With HSE, we obtain for the (010) surface of In3Ga2PSb4 (Imm2) (8.8 Å film) an electron affinity (EA) of 4.17 eV.

With r²SCAN, we obtain for the (010) Ca5S4Se surface (C2/m) (d_slab = 8.0 Å) an electron affinity (EA) of 2.00 eV.

Calculations on a sheet of In2Ga2SSe3 (Pm) (2-layer slab) with r2SCAN+D3(BJ) (remark: doubtful) yield an electron affinity (EA) of 4.35 eV.

Calculations on the (010) surface of PbCd3S4 (Cm) (8.4 Å film) with HSE yield an electron affinity (EA) of 3.33 eV.

Calculations on the (11-20) LiAgC2 surface (P-6m2) (d_slab = 9.4 Å) with GGA-PBEsol yield an electron affinity (EA) of 4.57 eV.

Calculations on the (100) InAl2As2Sb surface (I-4m2) (d_slab = 10.6 Å) with HSE yield an electron affinity (EA) of 4.12 eV.

Calculations on the (11-20) Li2BaCaP2 surface (P-3m1) (d_slab = 11.0 Å) with GGA-PBEsol yield an electron affinity (EA) of 2.39 eV.

Calculations on a sheet of GeP (R3m) (1 layer) with r²SCAN yield an electron affinity (EA) of 4.30 eV.

With HSE, we obtain for the (11-20) Ba2NH surface (P-3m1) (d_slab = 7.7 Å) an electron affinity (EA) of 0.88 eV.

With HSEsol+SOC, we obtain for the (100) ZnSb2 surface (P21/c) (d_slab = 9.8 Å) an electron affinity (EA) of 3.56 eV.

Calculations on the (010) In3BiSe surface (P21/m) (d_slab = 8.9 Å) with GGA-PBEsol yield an electron affinity (EA) of 4.12 eV.

With HSE, we obtain for the (010) Ag2HgGeSeTe3 surface (Cm) (d_slab = 4.4 Å) an electron affinity (EA) of 3.73 eV.

With GGA-PBEsol, we obtain for the (100) surface of Ag2CdGeS4 (I-42m) (5.6 Å film) an electron affinity (EA) of 4.60 eV.

With HSE, we obtain for the (001) Ba2CuP2O8 surface (C2/m) (d_slab = 13.2 Å) (remark: not the ground state) an electron affinity (EA) of 3.02 eV.

With r2SCAN+D3(BJ)-ATM, we obtain for the (100) surface of Cd2ZnSeTe2 (Cmc21) (19.8 Å film) an electron affinity (EA) of 3.89 eV.

With r²SCAN, we obtain for a (100) film of RbIn4I5 (t_film ≈ 11 Å, surface ∥ parent {310}_cubic, outermost In → Au) an electron affinity (EA) of 3.15 eV.